Cs$_2$BaPb$_2$S$_4$ [C2/m] / r2SCAN+rVV10 / nearest neighbours (Pb–S) 2.60 Å / nearest neighbours (Ba–S) 3.12 Å / nearest neighbours (Cs–S) 3.52 Å
monoclinic RuScSr2O6 [C2/m] / r²SCAN / magnetic moment 0.00 μB/atom